formula; symmetry; system; method; result
MnCo2Ge; Fm-3m; +1% biaxial strain in the (111) plane; SevenNet-0 (machine-learned potential); "energy difference ΔE with respect to the unstrained lattice 1.435 meV atom⁻¹; average in-plane normal stress (+ tensile, − compressive) 2.019 GPa"
YSc3In2N6; Amm2; -1.2% biaxial strain in the (001) plane; DFT-PBEsol; volume 12.0 Å³ per atom
palladium niobium selenide (PdNb2Se6); -; atomically thin sheet; r²SCAN+rVV10; average DOS within approximately ±0.2 eV of the Fermi level 0.156 states/eV per atom
monoclinic CsUO3Br; P21/m; -; DD-r²SCANH; calculated VBM–CBM gap 5.00 eV
hexagonal Nb3GeO6; P6322; +1.6% (0001) biaxial strain, out-of-plane dimension fixed; MS2; average DOS within approximately ±0.4 eV of the Fermi level 0.426 states/eV per atom
orthorhombic Pb2Cd2S3Se; Pmm2; -; WC; calculated min. direct gap 0.921 eV
monoclinic CdPbHg4Se2Te4; C2; -; evGW0@r²SCAN; calculated VBM–CBM gap 2.05 eV
tetragonal lutetium scandium oxide (Lu2ScO2); I4/mmm; keeping the Lu2BiO2 lattice; HSEsol; calculated VBM–CBM gap 0.00 eV